- gaseous AlI2, name: aluminium diiodide: binary-encounter-Bethe (BEB) theory on Hartree-Fock orbitals with an ωB97M-V threshold (remark: not checked against measurements) total electron-impact ionization cross section at 8 eV 0.0141 Å², total electron-impact ionization cross section at 10 eV 0.408 Å², total electron-impact ionization cross section at 12 eV 1.80 Å², total electron-impact ionization cross section at 15 eV 4.68 Å², total electron-impact ionization cross section at 20 eV 8.39 Å², total electron-impact ionization cross section at 30 eV 12.1 Å²
- gaseous Al(NEtMe)3, name: tris(ethylmethylamido)aluminium: binary-encounter-Bethe (BEB) theory on Hartree-Fock orbitals with an ωB97M-V threshold (remark: not checked against measurements) total electron-impact ionization cross section at 8 eV 0.0743 Å², total electron-impact ionization cross section at 10 eV 0.952 Å², total electron-impact ionization cross section at 12 eV 1.98 Å², total electron-impact ionization cross section at 15 eV 4.62 Å², total electron-impact ionization cross section at 20 eV 11.8 Å², total electron-impact ionization cross section at 30 eV 22.7 Å²
- gaseous GeH2Ph, name: dihydrido(phenyl)germanium: binary-encounter-Bethe (BEB) theory on Hartree-Fock orbitals with an ωB97M-V threshold (remark: not checked against measurements) total electron-impact ionization cross section at 8 eV 0.0860 Å², total electron-impact ionization cross section at 10 eV 0.498 Å², total electron-impact ionization cross section at 12 eV 1.41 Å², total electron-impact ionization cross section at 15 eV 3.29 Å², total electron-impact ionization cross section at 20 eV 6.79 Å², total electron-impact ionization cross section at 30 eV 11.9 Å²
- gaseous Ru(dmae)2, name: bis(2-dimethylaminoethoxo)ruthenium: binary-encounter-Bethe (BEB) theory on Hartree-Fock orbitals with an ωB97M-V threshold (remark: not checked against measurements; Hartree-Fock's electronic state may differ from DFT's; a ground state's spin is unsure) total electron-impact ionization cross section at 8 eV 0.425 Å², total electron-impact ionization cross section at 10 eV 0.950 Å², total electron-impact ionization cross section at 12 eV 2.15 Å², total electron-impact ionization cross section at 15 eV 4.83 Å², total electron-impact ionization cross section at 20 eV 11.5 Å², total electron-impact ionization cross section at 30 eV 22.2 Å²
- gaseous Ru(chd)(CO)2, name: dicarbonyl(1,3-cyclohexadiene)ruthenium: binary-encounter-Bethe (BEB) theory on Hartree-Fock orbitals with an ωB97M-V threshold (remark: not checked against measurements; Hartree-Fock's electronic state may differ from DFT's) total electron-impact ionization cross section at 8 eV 0.0308 Å², total electron-impact ionization cross section at 10 eV 0.481 Å², total electron-impact ionization cross section at 12 eV 1.52 Å², total electron-impact ionization cross section at 15 eV 3.63 Å², total electron-impact ionization cross section at 20 eV 8.05 Å², total electron-impact ionization cross section at 30 eV 15.5 Å²
- gaseous Ti(OiPr)2, name: diisopropoxotitanium: binary-encounter-Bethe (BEB) theory on Hartree-Fock orbitals with an ωB97M-V threshold (remark: not checked against measurements; Hartree-Fock's electronic state may differ from DFT's) total electron-impact ionization cross section at 8 eV 0.251 Å², total electron-impact ionization cross section at 10 eV 0.540 Å², total electron-impact ionization cross section at 12 eV 0.971 Å², total electron-impact ionization cross section at 15 eV 2.67 Å², total electron-impact ionization cross section at 20 eV 7.31 Å², total electron-impact ionization cross section at 30 eV 14.4 Å²
- gaseous InMe(hfac), name: (hexafluoroacetylacetonato)(methyl)indium: binary-encounter-Bethe (BEB) theory on Hartree-Fock orbitals with an ωB97M-V threshold (remark: not checked against measurements) total electron-impact ionization cross section at 8 eV 0.0170 Å², total electron-impact ionization cross section at 10 eV 0.295 Å², total electron-impact ionization cross section at 12 eV 0.766 Å², total electron-impact ionization cross section at 15 eV 1.75 Å², total electron-impact ionization cross section at 20 eV 4.34 Å², total electron-impact ionization cross section at 30 eV 10.4 Å²
- gaseous SnH2(vinyl), name: dihydrido(vinyl)tin: binary-encounter-Bethe (BEB) theory on Hartree-Fock orbitals with an ωB97M-V threshold (remark: not checked against measurements) total electron-impact ionization cross section at 8 eV 0.0488 Å², total electron-impact ionization cross section at 10 eV 0.445 Å², total electron-impact ionization cross section at 12 eV 1.03 Å², total electron-impact ionization cross section at 15 eV 2.50 Å², total electron-impact ionization cross section at 20 eV 4.80 Å², total electron-impact ionization cross section at 30 eV 7.81 Å²
- gaseous Ni(CO)2(NH3), name: amminedicarbonylnickel: binary-encounter-Bethe (BEB) theory on Hartree-Fock orbitals with an ωB97M-V threshold (remark: not checked against measurements; its ionization threshold is unsure; Hartree-Fock's electronic state may differ from DFT's) total electron-impact ionization cross section at 8 eV 0.105 Å², total electron-impact ionization cross section at 10 eV 0.309 Å², total electron-impact ionization cross section at 12 eV 0.638 Å², total electron-impact ionization cross section at 15 eV 1.23 Å², total electron-impact ionization cross section at 20 eV 2.85 Å², total electron-impact ionization cross section at 30 eV 6.27 Å²
- gaseous Sb(OEt)2, name: diethoxoantimony: binary-encounter-Bethe (BEB) theory on Hartree-Fock orbitals with an ωB97M-V threshold (remark: not checked against measurements) total electron-impact ionization cross section at 8 eV 0.104 Å², total electron-impact ionization cross section at 10 eV 0.471 Å², total electron-impact ionization cross section at 12 eV 0.887 Å², total electron-impact ionization cross section at 15 eV 2.33 Å², total electron-impact ionization cross section at 20 eV 5.90 Å², total electron-impact ionization cross section at 30 eV 11.5 Å²
- gaseous HfEt(NMe2)3, name: tris(dimethylamido)(ethyl)hafnium: binary-encounter-Bethe (BEB) theory on Hartree-Fock orbitals with an ωB97M-V threshold (remark: not checked against measurements; Hartree-Fock's electronic state may differ from DFT's) total electron-impact ionization cross section at 8 eV 0.0151 Å², total electron-impact ionization cross section at 10 eV 0.669 Å², total electron-impact ionization cross section at 12 eV 1.92 Å², total electron-impact ionization cross section at 15 eV 4.71 Å², total electron-impact ionization cross section at 20 eV 11.7 Å², total electron-impact ionization cross section at 30 eV 22.2 Å²
- gaseous InMe2(NHtBu), name: (tert-butylamido)dimethylindium: binary-encounter-Bethe (BEB) theory on Hartree-Fock orbitals with an ωB97M-V threshold (remark: not checked against measurements) total electron-impact ionization cross section at 8 eV 0.0266 Å², total electron-impact ionization cross section at 10 eV 0.442 Å², total electron-impact ionization cross section at 12 eV 1.20 Å², total electron-impact ionization cross section at 15 eV 3.07 Å², total electron-impact ionization cross section at 20 eV 8.18 Å², total electron-impact ionization cross section at 30 eV 15.5 Å²